DFT results

Compound & Symmetry & Case & Theory & Remark & Result \\
\hline
Ge & - & F in an interstitial position adjacent to a vacancy, at the experimental lattice constants, 0 charge state, spin-1/2, near-Cs symmetry & DD-PBE0 on HSE06 geometries & sensitive to the k-mesh & N↑ − N↓ summed over all F atoms 0.04 electrons; N↑ − N↓ summed over all Ge atoms 0.96 electrons \\
HfO2 & Pca21 & F on O's site next to interstitial H, charge -1, spin 1/2, on the O site with 3 Hf at a mean 2.10 Å, about C1 symmetry & HSE & this charge is never the stable one; the electron may be partly the host's own & N↑ − N↓ summed over all F atoms 0.04 electrons; N↑ − N↓ summed over all H atoms 0.09 electrons; N↑ − N↓ summed over all Hf atoms 0.58 electrons; N↑ − N↓ summed over all O atoms 0.29 electrons \\
zircon-type HfSiO$_4$ & - & substitutional Y on the Hf site adjacent to substitutional F on the O site, Q = +1, S = 1/2, point group ~Cs & r2SCAN on HSE06 geometries & - & N↑ − N↓ summed over all F atoms 0.00 electrons; N↑ − N↓ summed over all Hf atoms -0.03 electrons; N↑ − N↓ summed over all O atoms 1.05 electrons; N↑ − N↓ summed over all Si atoms -0.03 electrons; N↑ − N↓ summed over all Y atoms 0.00 electrons \\
zircon-type ZrSiO$_4$ & - & Si-site vacancy adjacent to substitutional F on the O site, Q = 0, S = 1/2, point group ~Cs & HSE & - & N↑ − N↓ summed over all F atoms 0.00 electrons; N↑ − N↓ summed over all O atoms 1.02 electrons; N↑ − N↓ summed over all Si atoms 0.00 electrons; N↑ − N↓ summed over all Zr atoms -0.02 electrons \\
anatase (TiO$_2$) & - & substitutional N on the O site adjacent to substitutional F on the O site, Q = +1, S = 1/2, point group ~Cs & r2SCAN on HSE06 geometries & this charge is never the stable one & N↑ − N↓ summed over all F atoms 0.00 electrons; N↑ − N↓ summed over all N atoms 0.83 electrons; N↑ − N↓ summed over all O atoms 0.21 electrons; N↑ − N↓ summed over all Ti atoms -0.04 electrons \\